DFT results

crystal; space group; functional; lowest optical phonon at the zone centre (negative if imaginary) [cm⁻¹]
ordered NaSn0.5Ge0.5Te2; Fmm2, #42; DFT (PBEsol); 14.33